Relaxed structures from a DFT study of interstitial Al at the Si core of the basal 30° Shockley partial in SiC (P63mc)

They can include metastable forms and reference structures, such as a clean host or a free molecule. Learned potentials proposed many of the starting structures, and made any amorphous part.

The defect in the dipole's cell (AlC448Si448, charge +1), relaxed in r2SCAN:
897
Lattice="19.1785 -20.1684 -0.681 18.2296 20.1684 0.7312 0 0 12.3107" pbc="T T T"
C 24.371 -2.804 -0.001
Si 11.865 0.265 0.038
C 19.03 -2.835 0.138
Si 20.785 -2.2 0.101
C 15.387 -0.331 0.071
C 17.278 -17.958 0.206
Si 20.841 -17.332 0.206
C 20.885 -5.354 0.226
Si 19.091 -4.731 0.213
Si 24.482 -4.705 0.244
Si 15.479 -2.22 0.178
C 15.556 -15.437 0.29
C 20.89 -15.442 0.257
Si 19.118 -14.81 0.266
C 19.142 -12.914 0.292
C 24.503 -12.925 0.321
Si 15.587 -12.29 0.323
Si 20.927 -12.29 0.295
C 15.592 -10.407 0.32
C 20.932 -10.398 0.303
Si 17.368 -9.775 0.298
Si 22.713 -9.763 0.329
C 12.033 -7.896 0.349
C 17.358 -7.882 0.275
C 22.702 -7.859 0.32
Si 15.578 -7.263 0.289
Si 20.912 -7.248 0.277
C 15.556 -5.378 0.259
Si 13.776 -4.758 0.302
C 13.734 -2.864 0.266
Si 10.247 -2.319 0.332
C 13.807 -12.907 0.36
C 10.258 -10.394 0.419
C 26.29 -10.401 0.402
Si 12.038 -9.776 0.369
Si 10.253 -7.287 0.411
Si 26.287 -7.217 0.442
C 10.249 -5.416 0.415
Si 28.075 -9.772 0.474
C 28.074 -7.86 0.514
C 26.287 -5.309 0.451
Si 8.48 -4.786 0.493
C 8.486 -2.908 0.535
C 31.713 -5.364 0.644
Si 29.947 -4.72 0.615
Si 8.669 0.248 0.592
C 3.228 -2.846 0.678
C 30.062 -2.816 0.737
Si 5.004 -2.222 0.656
Si 31.836 -2.202 0.766
C 5.079 -0.328 0.755
Si 3.332 0.313 0.787
Al 27.1 -1.67 0.893
C 31.922 -0.301 0.875
Si 35.439 0.32 0.86
C 3.43 2.203 0.883
Si 7.053 2.788 0.944
Si 30.196 0.341 0.952
C 8.849 2.115 0.991
C 30.218 2.238 1.036
Si 33.751 2.844 0.974
C 7.092 4.686 1.004
Si 5.306 5.339 0.972
Si 28.504 2.978 1.136
Si 10.697 5.297 1.127
Si 32.023 5.373 1.069
C 10.692 7.212 1.134
Si 7.113 7.861 1.052
C 28.495 4.824 1.152
Si 26.713 5.421 1.221
C 26.711 7.294 1.218
Si 12.475 7.848 1.215
Si 28.49 7.904 1.162
C 12.472 9.746 1.232
Si 24.929 10.399 1.22
C 24.932 12.278 1.219
C 25.005 2.237 1.276
Si 12.52 2.786 1.348
Si 23.216 2.862 1.336
C 12.496 4.683 1.258
C 17.863 4.725 1.346
C 23.185 4.747 1.298
Si 16.074 5.348 1.322
Si 21.402 5.371 1.324
C 16.054 7.243 1.285
C 21.386 7.261 1.299
Si 17.829 7.874 1.302
Si 23.155 7.896 1.273
C 17.823 9.762 1.296
C 23.153 9.773 1.26
Si 14.257 10.382 1.274
Si 19.601 10.397 1.292
C 14.271 12.282 1.302
C 19.612 12.289 1.304
Si 12.494 12.909 1.279
Si 17.838 12.911 1.319
Si 23.163 12.908 1.269
C 23.18 14.79 1.304
Si 21.418 15.43 1.346
Si 25.058 0.345 1.378
C 14.336 2.189 1.41
C 19.7 2.215 1.398
Si 17.909 2.837 1.406
C 17.868 14.801 1.357
Si 16.1 15.433 1.366
C 16.155 17.33 1.433
Si 17.942 17.962 1.439
C 18.049 -0.322 1.548
C 23.347 -0.306 1.46
Si 19.793 0.322 1.499
C 18.017 19.858 1.512
C 21.751 -2.82 1.644
Si 23.538 -2.188 1.599
Si 14.443 0.298 1.585
C 19.938 -17.96 1.733
C 16.381 -2.848 1.716
Si 18.133 -2.211 1.663
C 12.656 -0.352 1.684
Si 18.175 -17.329 1.753
C 18.219 -15.441 1.801
Si 16.451 -14.807 1.829
Si 21.796 -14.815 1.804
C 21.82 -12.916 1.832
Si 18.254 -12.292 1.835
C 18.259 -10.404 1.837
Si 20.037 -9.77 1.837
C 14.692 -7.884 1.838
C 20.026 -7.874 1.817
Si 18.242 -7.257 1.806
C 18.216 -5.368 1.764
C 23.587 -5.321 1.8
Si 16.432 -4.742 1.779
Si 21.782 -4.719 1.752
Si 12.82 -2.235 1.797
C 16.472 -12.915 1.854
Si 12.927 -12.277 1.909
Si 23.608 -12.295 1.857
C 12.928 -10.401 1.9
C 23.61 -10.397 1.875
Si 14.702 -9.774 1.861
Si 25.394 -9.765 1.934
Si 12.911 -7.269 1.875
Si 23.599 -7.23 1.861
C 12.89 -5.383 1.857
Si 11.111 -4.76 1.937
C 11.062 -2.834 1.945
Si 9.366 -9.776 1.967
C 9.364 -7.902 1.955
C 25.387 -7.856 1.957
Si 7.592 -7.277 2.018
C 7.6 -5.403 2.043
Si 27.251 -4.699 2.01
Si 28.991 -7.249 2.073
C 29.026 -5.355 2.113
Si 5.843 -4.751 2.107
Si 7.667 -2.259 2.117
Si 32.616 -4.733 2.208
C 5.88 -2.857 2.168
Si 2.359 -2.209 2.229
C 7.829 -0.367 2.196
C 27.47 -2.857 2.259
C 32.691 -2.833 2.302
Si 29.234 -2.224 2.339
Si 34.474 -2.206 2.311
C 2.429 -0.314 2.305
Si 0.679 0.318 2.333
Si 6.029 0.288 2.282
C 34.548 -0.308 2.394
Si 32.797 0.329 2.438
Si 27.68 0.526 2.38
Si 4.348 2.82 2.438
C 29.321 -0.308 2.499
C 6.129 2.175 2.451
C 32.859 2.217 2.513
C 4.397 4.714 2.495
Si 9.78 2.728 2.621
Si 31.11 2.862 2.578
C 9.791 4.646 2.631
C 31.131 4.747 2.615
Si 8.002 5.31 2.567
C 8.009 7.223 2.596
C 27.628 2.348 2.677
Si 29.378 5.419 2.685
C 29.379 7.292 2.693
Si 9.795 7.847 2.665
C 9.793 9.752 2.7
Si 25.854 2.91 2.791
C 25.832 4.78 2.773
Si 13.393 5.327 2.8
Si 24.055 5.394 2.822
C 13.377 7.228 2.768
C 18.723 7.253 2.846
C 24.046 7.277 2.807
Si 15.156 7.862 2.815
Si 20.494 7.883 2.838
Si 25.819 7.904 2.763
C 15.15 9.754 2.818
C 20.49 9.767 2.827
C 25.817 9.775 2.75
Si 11.58 10.381 2.765
Si 16.932 10.39 2.835
Si 22.265 10.401 2.805
C 11.591 12.283 2.802
C 22.274 12.288 2.81
Si 20.503 12.913 2.844
C 26.08 -0.302 2.922
C 11.605 2.135 2.891
C 22.355 2.223 2.889
Si 15.232 2.824 2.937
Si 20.569 2.847 2.921
C 15.189 4.712 2.861
C 20.527 4.733 2.873
Si 18.742 5.36 2.877
C 16.945 12.286 2.854
Si 15.169 12.907 2.852
C 15.204 14.8 2.894
C 20.527 14.799 2.88
Si 18.762 15.433 2.905
C 20.694 -0.314 3.047
Si 22.438 0.329 2.992
C 17.03 2.206 2.953
C 18.809 17.328 2.967
C 15.393 -0.335 3.112
Si 17.135 0.311 3.061
C 19.046 -2.835 3.206
C 24.486 -2.8 3.211
Si 15.476 -2.224 3.239
Si 20.813 -2.203 3.165
C 17.279 -17.958 3.285
Si 20.843 -17.333 3.282
C 20.891 -15.443 3.334
Si 19.118 -14.81 3.344
C 17.357 -7.884 3.35
C 15.555 -5.38 3.331
C 20.892 -5.355 3.297
Si 19.097 -4.732 3.286
Si 24.493 -4.706 3.347
C 13.732 -2.869 3.32
Si 11.786 0.254 3.286
C 15.557 -15.436 3.369
C 13.808 -12.907 3.438
C 19.142 -12.915 3.37
C 24.501 -12.923 3.399
Si 15.587 -12.29 3.399
Si 20.927 -12.291 3.372
C 15.592 -10.407 3.395
C 20.932 -10.399 3.379
Si 12.038 -9.776 3.445
Si 17.368 -9.776 3.374
Si 22.714 -9.765 3.404
C 12.033 -7.896 3.426
C 22.704 -7.86 3.394
Si 15.578 -7.265 3.366
Si 20.914 -7.247 3.352
Si 13.776 -4.76 3.373
Si 26.286 -2.173 3.438
C 10.258 -10.392 3.497
C 26.29 -10.405 3.482
Si 10.253 -7.288 3.479
Si 26.29 -7.228 3.511
C 10.247 -5.419 3.486
C 26.294 -5.322 3.503
Si 28.076 -9.775 3.552
C 28.076 -7.864 3.59
Si 8.477 -4.792 3.582
C 8.473 -2.919 3.645
Si 10.225 -2.317 3.592
C 31.705 -5.365 3.723
Si 29.936 -4.727 3.7
C 3.229 -2.845 3.75
Si 5.006 -2.222 3.726
C 5.088 -0.327 3.798
Si 3.337 0.312 3.845
Si 8.593 0.263 3.841
C 30.053 -2.829 3.855
Si 31.828 -2.196 3.863
Si 35.443 0.32 3.943
C 31.895 -0.297 3.973
Si 30.143 0.35 4.049
C 3.433 2.202 3.958
Si 7.038 2.804 4.029
C 8.813 2.139 4.088
C 30.216 2.236 4.118
Si 33.752 2.846 4.055
C 7.084 4.696 4.083
Si 5.302 5.343 4.051
Si 32.025 5.373 4.148
Si 7.113 7.859 4.131
C 10.215 -0.508 4.155
Si 28.486 2.923 4.217
C 28.488 4.794 4.227
Si 10.699 5.297 4.202
C 10.692 7.211 4.212
Si 28.489 7.907 4.239
C 25.001 2.249 4.344
C 12.502 4.688 4.33
Si 26.715 5.417 4.296
C 26.712 7.292 4.293
Si 12.475 7.848 4.294
Si 23.154 7.897 4.348
C 12.471 9.747 4.313
C 23.153 9.774 4.336
Si 24.929 10.4 4.297
C 24.933 12.28 4.295
Si 23.164 12.908 4.344
Si 25.102 0.358 4.445
Si 12.534 2.795 4.42
Si 23.218 2.864 4.406
C 17.861 4.724 4.423
C 23.183 4.749 4.373
Si 16.072 5.347 4.399
Si 21.402 5.373 4.4
C 16.053 7.243 4.364
C 21.386 7.263 4.377
Si 17.828 7.874 4.38
C 17.823 9.762 4.374
Si 14.257 10.383 4.353
Si 19.601 10.397 4.37
C 14.268 12.283 4.381
C 19.612 12.289 4.382
Si 12.491 12.909 4.357
Si 17.839 12.911 4.399
C 17.869 14.8 4.437
C 23.181 14.79 4.376
Si 16.102 15.433 4.449
Si 21.419 15.43 4.421
C 23.355 -0.296 4.526
C 14.353 2.19 4.482
C 19.694 2.215 4.472
Si 17.905 2.836 4.482
C 16.161 17.329 4.521
Si 17.945 17.962 4.522
C 18.025 -0.321 4.62
Si 14.528 0.297 4.645
Si 19.776 0.32 4.568
C 18.019 19.858 4.595
C 21.723 -2.823 4.723
Si 18.119 -2.211 4.726
Si 23.494 -2.184 4.696
C 12.841 -0.368 4.739
C 19.942 -17.96 4.811
Si 18.177 -17.33 4.831
C 18.212 -5.369 4.835
Si 21.776 -4.723 4.827
C 16.365 -2.845 4.786
C 18.22 -15.441 4.879
Si 16.452 -14.806 4.907
Si 21.793 -14.811 4.883
C 16.472 -12.914 4.932
C 21.819 -12.914 4.91
Si 18.253 -12.292 4.913
Si 23.608 -12.295 4.935
C 18.258 -10.404 4.914
Si 14.707 -9.78 4.939
Si 20.037 -9.772 4.913
C 14.703 -7.897 4.915
C 20.024 -7.876 4.891
Si 18.24 -7.257 4.881
Si 23.595 -7.236 4.94
C 12.924 -5.422 4.934
C 23.58 -5.338 4.88
Si 16.426 -4.741 4.853
Si 12.865 -2.262 4.87
Si 12.926 -12.276 4.985
C 12.928 -10.4 4.978
C 23.61 -10.397 4.953
Si 9.367 -9.772 5.045
Si 25.394 -9.763 5.013
C 9.367 -7.893 5.034
C 25.387 -7.851 5.033
Si 12.928 -7.288 4.952
Si 11.151 -4.839 5.011
C 11.162 -3.011 5.013
C 27.214 -2.74 5.042
Si 7.591 -7.279 5.097
Si 28.972 -7.234 5.15
C 7.593 -5.407 5.123
Si 27.197 -4.673 5.057
C 28.985 -5.327 5.188
Si 5.833 -4.757 5.186
C 5.848 -2.871 5.248
Si 7.604 -2.251 5.199
Si 32.607 -4.73 5.287
Si 2.368 -2.209 5.308
Si 29.052 -2.157 5.323
C 7.617 -0.358 5.297
C 32.68 -2.834 5.384
Si 34.468 -2.204 5.392
C 2.449 -0.314 5.382
Si 0.689 0.318 5.411
Si 5.933 0.304 5.374
C 29.181 -0.267 5.545
C 34.546 -0.308 5.471
Si 32.795 0.33 5.509
C 6.104 2.189 5.532
Si 4.338 2.833 5.519
C 32.857 2.219 5.591
C 4.391 4.722 5.574
Si 8.004 5.311 5.645
Si 9.799 2.741 5.688
Si 31.106 2.862 5.652
C 9.797 4.654 5.708
C 31.129 4.748 5.691
C 8.01 7.223 5.676
Si 9.795 7.848 5.744
C 27.59 2.373 5.758
C 25.822 4.804 5.847
Si 29.375 5.418 5.752
C 13.375 7.227 5.848
C 29.378 7.292 5.766
Si 25.818 7.906 5.839
C 9.791 9.754 5.78
C 25.818 9.778 5.827
Si 11.575 10.388 5.843
C 10.243 -0.517 5.894
Si 25.834 2.942 5.856
C 15.187 4.711 5.942
C 20.523 4.737 5.949
Si 13.391 5.324 5.881
Si 24.048 5.406 5.898
C 18.721 7.254 5.923
C 24.042 7.285 5.884
Si 15.155 7.863 5.893
Si 20.493 7.886 5.915
C 15.149 9.755 5.896
C 20.49 9.769 5.905
Si 16.931 10.391 5.913
Si 22.266 10.402 5.882
C 11.577 12.296 5.879
C 16.942 12.287 5.933
C 22.275 12.29 5.888
Si 15.165 12.909 5.93
Si 20.504 12.914 5.921
C 25.937 -0.269 5.999
Si 22.418 0.342 6.046
C 11.637 2.154 5.951
C 17.029 2.205 6.035
C 22.345 2.234 5.96
Si 15.229 2.822 6.017
Si 20.563 2.851 5.994
Si 18.74 5.362 5.953
C 15.198 14.802 5.972
C 20.529 14.8 5.958
Si 18.765 15.434 5.984
C 18.816 17.329 6.047
C 20.676 -0.312 6.111
Si 27.594 0.555 6.119
Si 20.759 -2.202 6.221
C 15.385 -0.331 6.223
Si 11.866 0.264 6.193
Si 17.131 0.311 6.157
C 19.01 -2.838 6.269
C 24.401 -2.799 6.286
Si 15.476 -2.221 6.327
C 17.278 -17.957 6.363
Si 20.842 -17.332 6.362
C 15.556 -15.436 6.447
C 20.891 -15.442 6.413
Si 19.118 -14.809 6.422
C 19.142 -12.915 6.448
Si 20.927 -12.292 6.45
C 17.358 -7.883 6.428
Si 15.578 -7.264 6.443
Si 20.91 -7.252 6.427
C 15.555 -5.379 6.411
C 20.881 -5.362 6.368
Si 19.087 -4.734 6.358
Si 24.461 -4.703 6.425
C 13.731 -2.865 6.418
Si 26.174 -2.121 6.4
C 13.806 -12.907 6.516
C 24.503 -12.925 6.477
Si 15.586 -12.29 6.479
C 15.591 -10.407 6.476
C 20.931 -10.401 6.457
Si 12.038 -9.776 6.525
Si 17.368 -9.775 6.452
Si 22.712 -9.767 6.482
C 12.033 -7.895 6.504
C 22.699 -7.868 6.47
Si 13.775 -4.758 6.455
Si 10.248 -2.319 6.487
C 10.258 -10.393 6.575
C 26.289 -10.399 6.561
Si 28.073 -9.767 6.63
Si 10.254 -7.287 6.566
Si 26.284 -7.208 6.587
C 10.249 -5.416 6.571
C 26.275 -5.292 6.577
Si 8.48 -4.786 6.649
C 28.067 -7.852 6.669
C 8.487 -2.908 6.69
Si 8.669 0.248 6.748
C 31.679 -5.349 6.797
Si 29.899 -4.698 6.763
C 3.23 -2.846 6.834
Si 5.005 -2.222 6.812
C 29.933 -2.799 6.864
Si 31.766 -2.195 6.911
C 5.08 -0.328 6.91
Si 3.334 0.313 6.944
C 31.885 -0.298 7.03
Si 35.439 0.321 7.018
C 3.431 2.203 7.039
Si 30.145 0.34 7.1
C 8.849 2.115 7.147
Si 7.053 2.788 7.099
Si 33.75 2.845 7.131
Si 5.306 5.339 7.128
C 30.201 2.238 7.19
C 7.092 4.686 7.16
Si 32.022 5.373 7.225
Si 7.113 7.862 7.21
Si 28.48 2.974 7.282
C 28.49 4.826 7.305
Si 10.698 5.297 7.284
C 10.691 7.213 7.292
Si 28.489 7.904 7.317
C 24.969 2.301 7.411
C 12.496 4.683 7.414
Si 26.71 5.426 7.372
C 16.053 7.244 7.441
C 26.709 7.298 7.372
Si 12.474 7.852 7.372
Si 23.152 7.9 7.427
C 12.468 9.753 7.39
C 23.152 9.776 7.414
Si 14.253 10.387 7.431
Si 19.601 10.398 7.447
Si 24.929 10.399 7.375
C 24.933 12.278 7.374
Si 12.478 12.921 7.434
Si 23.164 12.908 7.424
Si 25 0.426 7.482
Si 12.521 2.785 7.504
Si 23.198 2.891 7.48
C 17.862 4.726 7.5
C 23.171 4.768 7.451
Si 16.073 5.349 7.477
Si 21.394 5.382 7.478
C 21.381 7.269 7.455
Si 17.828 7.875 7.457
C 17.823 9.763 7.452
C 14.259 12.29 7.458
C 19.612 12.29 7.46
Si 17.838 12.912 7.475
C 17.867 14.801 7.514
C 23.181 14.79 7.459
Si 16.1 15.434 7.524
Si 21.419 15.43 7.501
C 23.29 -0.286 7.599
Si 19.782 0.323 7.644
C 14.337 2.188 7.566
C 19.697 2.218 7.551
Si 17.908 2.838 7.56
C 16.16 17.33 7.596
Si 17.944 17.962 7.598
Si 23.36 -2.186 7.712
C 18.041 -0.323 7.698
Si 14.444 0.297 7.74
C 18.017 19.858 7.67
C 21.626 -2.828 7.77
Si 18.117 -2.213 7.804
C 12.658 -0.352 7.84
C 19.938 -17.959 7.888
Si 18.176 -17.328 7.908
C 18.213 -5.369 7.914
C 23.558 -5.353 7.949
Si 16.429 -4.742 7.931
Si 21.752 -4.725 7.898
C 16.371 -2.849 7.864
C 18.219 -15.44 7.956
Si 16.451 -14.806 7.984
Si 21.797 -14.814 7.96
C 16.472 -12.915 8.01
C 21.821 -12.915 7.988
Si 18.253 -12.292 7.991
Si 23.609 -12.292 8.013
C 18.258 -10.404 7.992
C 23.612 -10.392 8.031
Si 14.702 -9.774 8.017
Si 20.036 -9.772 7.991
C 14.693 -7.884 7.993
C 20.024 -7.876 7.969
Si 12.912 -7.268 8.03
Si 18.241 -7.257 7.959
Si 23.587 -7.24 8.014
C 12.891 -5.382 8.012
Si 12.822 -2.235 7.952
Si 12.926 -12.276 8.064
C 12.928 -10.401 8.056
Si 9.366 -9.775 8.122
Si 25.396 -9.752 8.093
C 9.364 -7.901 8.111
C 25.388 -7.83 8.116
Si 11.112 -4.76 8.092
Si 27.172 -4.63 8.142
C 11.064 -2.834 8.1
C 27.152 -2.691 8.076
Si 7.592 -7.277 8.173
Si 28.963 -7.217 8.228
C 7.601 -5.403 8.198
C 28.967 -5.303 8.265
Si 5.843 -4.751 8.263
C 5.881 -2.857 8.324
Si 7.667 -2.259 8.273
Si 32.597 -4.727 8.357
C 32.654 -2.829 8.434
Si 2.361 -2.209 8.385
Si 29.023 -2.15 8.405
C 7.829 -0.367 8.351
Si 6.03 0.288 8.438
Si 34.454 -2.204 8.456
C 2.43 -0.314 8.461
C 34.535 -0.307 8.545
Si 0.68 0.319 8.488
Si 27.61 0.561 8.463
Si 32.779 0.328 8.584
C 6.129 2.175 8.607
Si 4.349 2.821 8.594
C 29.247 -0.284 8.651
C 32.851 2.217 8.665
Si 31.099 2.859 8.727
C 4.397 4.715 8.651
Si 8.002 5.311 8.723
C 27.604 2.374 8.842
Si 9.78 2.728 8.776
C 9.791 4.647 8.786
C 31.126 4.746 8.77
Si 29.373 5.419 8.836
C 8.009 7.225 8.752
C 29.377 7.293 8.849
Si 9.794 7.852 8.822
Si 25.837 2.938 8.934
C 25.823 4.802 8.927
C 13.377 7.23 8.923
Si 25.818 7.906 8.918
C 9.788 9.76 8.857
C 25.817 9.776 8.906
Si 11.571 10.393 8.921
C 25.941 -0.125 8.997
C 11.606 2.135 9.047
C 22.345 2.242 9.043
C 15.189 4.712 9.017
C 20.521 4.74 9.029
Si 13.393 5.328 8.955
Si 18.739 5.363 9.032
Si 24.047 5.407 8.975
C 18.72 7.255 9.001
C 24.042 7.286 8.962
Si 15.155 7.864 8.97
Si 20.491 7.887 8.993
C 15.149 9.757 8.972
C 20.489 9.77 8.983
Si 16.93 10.392 8.99
Si 22.265 10.403 8.96
C 11.57 12.305 8.958
C 16.94 12.289 9.009
C 22.274 12.289 8.966
Si 15.162 12.912 9.006
Si 20.503 12.913 8.999
C 15.191 14.805 9.046
C 20.527 14.799 9.035
Si 22.406 0.35 9.13
C 17.033 2.205 9.11
Si 15.233 2.823 9.093
Si 20.562 2.854 9.076
Si 18.763 15.434 9.06
C 18.812 17.328 9.123
C 24.196 -2.816 9.231
Si 25.867 -1.968 9.189
C 20.67 -0.309 9.202
Si 17.137 0.31 9.219
Si 20.742 -2.2 9.303
C 15.395 -0.336 9.269
C 17.277 -17.958 9.438
Si 20.843 -17.332 9.438
Si 19.083 -4.733 9.441
C 19.001 -2.837 9.358
Si 15.478 -2.224 9.396
Si 11.787 0.254 9.442
C 15.556 -15.436 9.523
C 20.892 -15.442 9.49
Si 19.118 -14.81 9.499
C 19.142 -12.915 9.526
Si 20.927 -12.291 9.527
C 20.93 -10.4 9.535
Si 17.368 -9.775 9.53
C 17.359 -7.882 9.506
C 22.697 -7.867 9.55
Si 15.579 -7.264 9.522
Si 20.909 -7.251 9.506
C 15.557 -5.378 9.488
C 20.877 -5.359 9.451
Si 13.777 -4.76 9.529
Si 24.433 -4.693 9.481
C 13.734 -2.869 9.477
C 13.807 -12.907 9.593
C 24.502 -12.92 9.555
Si 15.587 -12.29 9.555
C 15.592 -10.406 9.551
C 26.289 -10.397 9.637
Si 12.038 -9.776 9.601
Si 22.711 -9.766 9.561
C 12.033 -7.895 9.581
Si 10.254 -7.288 9.634
C 10.248 -5.418 9.641
C 10.258 -10.392 9.653
Si 28.07 -9.761 9.707
C 28.066 -7.841 9.749
Si 26.284 -7.177 9.676
C 26.278 -5.224 9.686
Si 8.477 -4.792 9.738
Si 10.227 -2.317 9.748
Si 29.908 -4.709 9.839
C 8.474 -2.919 9.801
C 31.687 -5.353 9.872
C 3.23 -2.846 9.905
C 29.964 -2.808 9.926
Si 5.007 -2.221 9.881
Si 31.781 -2.193 9.979
C 5.089 -0.327 9.953
Si 3.337 0.312 10
Si 8.594 0.263 9.997
C 31.875 -0.297 10.116
Si 35.439 0.321 10.092
C 3.433 2.203 10.113
Si 30.123 0.347 10.177
C 8.813 2.139 10.243
Si 7.038 2.804 10.184
Si 33.749 2.846 10.205
C 7.084 4.697 10.238
Si 5.302 5.345 10.206
C 10.216 -0.508 10.31
C 30.206 2.234 10.272
Si 32.023 5.373 10.301
Si 7.113 7.864 10.286
Si 28.482 2.933 10.357
C 28.485 4.8 10.387
Si 10.699 5.298 10.357
C 10.692 7.213 10.366
Si 12.475 7.851 10.447
Si 28.488 7.907 10.395
Si 25.058 0.435 10.542
C 24.982 2.298 10.507
C 12.502 4.688 10.485
C 23.175 4.764 10.53
Si 26.711 5.419 10.451
C 16.053 7.243 10.518
C 21.383 7.267 10.532
C 26.71 7.294 10.451
Si 17.828 7.875 10.535
Si 23.153 7.899 10.505
C 12.469 9.752 10.464
C 17.822 9.763 10.529
C 23.152 9.776 10.493
Si 14.254 10.387 10.507
Si 19.601 10.398 10.526
Si 24.929 10.4 10.453
C 14.262 12.288 10.534
C 19.611 12.29 10.537
C 24.933 12.28 10.451
Si 12.482 12.918 10.512
Si 23.164 12.908 10.5
C 23.181 14.79 10.532
C 14.354 2.19 10.638
C 19.697 2.216 10.633
Si 12.534 2.796 10.575
Si 17.906 2.836 10.64
Si 23.203 2.886 10.564
C 17.861 4.724 10.579
Si 16.072 5.347 10.555
Si 21.396 5.38 10.556
Si 17.837 12.912 10.552
C 17.866 14.802 10.59
Si 16.098 15.434 10.598
Si 21.419 15.43 10.576
C 23.331 -0.282 10.672
Si 19.778 0.322 10.733
C 16.153 17.33 10.664
Si 17.941 17.962 10.671
C 18.016 19.858 10.747
Si 23.337 -2.183 10.774
C 18.028 -0.321 10.785
Si 14.53 0.297 10.803
C 21.626 -2.829 10.865
Si 18.12 -2.21 10.896
C 12.843 -0.368 10.896
C 19.941 -17.96 10.965
Si 18.176 -17.33 10.984
C 18.219 -15.441 11.034
Si 21.793 -14.81 11.038
Si 18.24 -7.255 11.04
C 18.212 -5.365 10.997
C 23.561 -5.339 11.03
Si 16.426 -4.74 11.013
Si 21.753 -4.728 10.983
C 16.367 -2.844 10.951
Si 12.867 -2.262 11.027
Si 16.451 -14.806 11.061
C 16.472 -12.914 11.087
C 21.819 -12.913 11.066
Si 12.927 -12.276 11.141
Si 18.253 -12.291 11.068
Si 23.608 -12.292 11.092
C 12.929 -10.4 11.133
C 18.258 -10.403 11.07
C 23.611 -10.392 11.109
Si 14.707 -9.779 11.094
Si 20.037 -9.77 11.07
C 14.704 -7.897 11.071
C 20.025 -7.873 11.05
Si 12.929 -7.288 11.108
Si 23.588 -7.235 11.091
C 12.925 -5.421 11.09
Si 9.367 -9.772 11.201
Si 25.395 -9.754 11.166
C 9.367 -7.894 11.189
C 25.386 -7.835 11.189
Si 11.152 -4.839 11.167
C 11.164 -3.01 11.17
Si 7.591 -7.279 11.252
Si 28.984 -7.237 11.309
C 7.593 -5.407 11.279
Si 5.833 -4.757 11.341
Si 27.259 -4.655 11.309
C 29.02 -5.343 11.353
Si 32.607 -4.731 11.433
C 5.848 -2.871 11.404
Si 7.604 -2.251 11.355
Si 25.828 -2.066 11.39
C 32.67 -2.832 11.508
Si 2.366 -2.209 11.461
Si 29.161 -2.193 11.51
Si 34.463 -2.205 11.53
C 7.617 -0.358 11.452
C 2.447 -0.314 11.536
Si 5.933 0.304 11.529
C 27.457 -2.826 11.608
C 34.545 -0.309 11.619
Si 0.687 0.317 11.564
C 29.218 -0.276 11.72
Si 32.797 0.329 11.652
C 6.104 2.189 11.687
C 32.857 2.218 11.741
Si 4.338 2.833 11.674
C 4.391 4.722 11.729
Si 9.799 2.741 11.843
Si 31.108 2.862 11.8
C 31.129 4.747 11.845
Si 8.004 5.312 11.799
C 8.01 7.225 11.829
C 27.6 2.382 11.927
C 9.797 4.654 11.862
Si 29.377 5.421 11.906
C 29.378 7.293 11.923
Si 9.795 7.85 11.898
C 9.791 9.758 11.931
C 10.243 -0.517 12.05
Si 25.832 2.937 12.025
C 25.824 4.797 12.011
Si 13.391 5.324 12.036
C 13.376 7.227 12.001
C 24.044 7.283 12.04
Si 15.155 7.862 12.047
Si 25.819 7.905 11.996
C 15.149 9.755 12.049
C 25.818 9.777 11.983
Si 11.578 10.386 11.998
Si 22.266 10.402 12.038
C 11.585 12.29 12.036
C 22.275 12.29 12.043
C 25.967 -0.263 12.088
C 11.636 2.154 12.106
C 22.355 2.23 12.125
C 15.187 4.711 12.098
C 20.526 4.735 12.107
Si 18.742 5.361 12.11
Si 24.049 5.403 12.055
C 18.722 7.253 12.079
Si 20.494 7.885 12.072
C 20.49 9.769 12.061
Si 16.931 10.391 12.068
C 16.943 12.287 12.086
Si 15.166 12.909 12.083
Si 20.503 12.914 12.076
C 15.199 14.802 12.123
C 20.528 14.8 12.112
Si 18.763 15.434 12.137
Si 22.436 0.339 12.214
Si 27.642 0.582 12.211
C 17.03 2.206 12.193
Si 15.229 2.822 12.174
Si 20.568 2.849 12.156
C 18.812 17.329 12.199
C 20.694 -0.311 12.282
Si 17.133 0.312 12.319
